First-principles data

a free-standing (211) film of 5 cation layers cut from antipolar orthorhombic (Pbca) HfO2, indexed on a 10.0 × 5.2 × 5.0 Å cell, in-plane lattice relaxed, with areas as cut, bare; r²SCAN+rVV10 (remark: the same calculation in HSE06 missed its lab check; the k-mesh can miss a band edge); depth of the bulk valence band maximum below the average of the two surface vacuum levels: 7.61 eV